With DFT (r2SCAN), we obtain for an O atom (bonded to 2 In and 2 Zn at 1.92 to 2.23 Å) in low-density a-InGaZnO₄ model with ρ = 5.53 g·cm⁻³ (non-defective cell, melt-quench realization 3) (remark: such values missed their lab check; a learned potential made the glass) a ¹⁷O C_Q of -1.33 MHz and a quadrupole asymmetry parameter η of 0.57.